{"compound": "Fe7 Ti1 Zr1", "space_group": "Cm", "method": "DFT-PBEsol", "mean distance from the Ti site to its 16 nearest neighbours [Å]": 2.839}